Calculated properties

| formula | symmetry | case | theory | change in volume [%] |
|---|---|---|---|---|
| Nb2Zr2HfN5 | I4mm, #107 | at 20 GPa | DFT-PBEsol | -5.787 |
| Al5CuNiPt2 | P3m1, #156 | at 1.5 GPa | DFT-PBEsol | -1.116 |
| In2CdSiO6 | P4/mmm, #123 | at 8 GPa | DFT-PBE | -5.255 |
| Li5F3Cl2 | R-3m, #166 | at 1.5 GPa | DFT-r2SCAN | -2.478 |
| scheelite SrWO4 | I41/a | at 6 GPa | DFT-PBE | -7.610 |
| Hf4Mo2BN | P-3m1 | at 16 GPa | DFT-PBE | -7.754 |
| Nb3Ru2N5 | R-3m, #166 | at 3 GPa | DFT-PBE | -1.153 |
| Ba2BiNbO6 | P4/mmm | at 2.5 GPa | DFT-r2SCAN | -1.808 |
| CuSbC2O6 | R-3, #148 | at 1.5 GPa | DFT-PBEsol | -1.611 |
| ordered PbS0.2Te0.8 | I4/mmm, #139 | at 3 GPa | DFT-PBEsol | -5.536 |
| ZnW6SiSe6 | P-6, #174 | at 6 GPa | DFT-PBE | -10.24 |
| SrSnS3 | R3m | at 4.5 GPa | rev-vdW-DF2 | -6.905 |
| SnSi5C6 | P3m1, #156 | at 15 GPa | DFT-PBEsol | -6.338 |
| Al4C2Ge | R3m, #160 | at 4 GPa | DFT-PBE | -3.839 |
| Al2B2N3As | R3m | at 1 GPa | PBE+D3(BJ) | -0.977 |
| WTa4N4Cl4 | P3m1, #156 | at 4 GPa | rev-vdW-DF2 | -7.612 |
| GeYSbS4 | I-4m2, #119 | at 3 GPa | DFT-PBEsol | -3.955 |
| Al6P5As | P3m1, #156 | at 3 GPa | DFT-PBEsol | -3.275 |
| InSbSe3 | R3m, #160 | at 4 GPa | DFT-PBEsol | -5.681 |
| ordered In0.4Ga0.6P0.2As0.8 | R3m, #160 | at 4 GPa | DFT-PBEsol | -5.325 |
| ordered In0.5Ga0.5S | P-6m2, #187 | at 2 GPa | PBE+D3(BJ) | -5.295 |
| PdNiSi2 | P4mm | at 1.5 GPa | DFT-PBEsol | -0.819 |
| InTlSSe | P4/mmm, #123 | at 1 GPa | DFT-PBE | -1.879 |
| Sc5Al3N8 | R-3m | at 8 GPa | DFT-r2SCAN | -3.196 |